B1 ScN by DFT-PBEsol => enthalpy of formation -2.12 eV per atom; vs lab value: formation enthalpy -284.5 kJ/mol, or -1.474 eV/atom (single crystal, 298 K)
Pb₂ZrTiO₆ (space group #99) by DFT (LDA) (remark: doubtful: it includes the strain energy of another functional's geometry) => enthalpy of formation -2.70 eV per atom
ordered Al₀.₂₅Ga₀.₇₅N (space group #8) by PET-MAD-S 1.6+D3(BJ) (machine-learned potential) => enthalpy of formation -0.97 eV per atom
Sc₂In (space group #194) by DFT-PBEsol => enthalpy of formation -0.43 eV per atom
Cd2Zn3S3Se2 (space group R3m) by DFT (LDA) => enthalpy of formation -0.69 eV per atom
FeB-type TiSi (space group Pnma) by DFT-PBEsol (remark: doubtful: it includes the strain energy of another functional's geometry) => enthalpy of formation -0.85 eV per atom; vs lab value: formation enthalpy -39.2 kcal/mol (orthorhombic)
Sr3Ca (space group P63/mmc) by DFT-r2SCAN => enthalpy of formation 0.01 eV per atom
wurtzite MgSe (space group #186) by PET-OMat-S+D3(BJ) (machine-learned potential) => enthalpy of formation -1.23 eV per atom; vs lab value: MgSe (NaCl type (B1), Fm-3m): formation enthalpy -272 kJ/mol (298 K)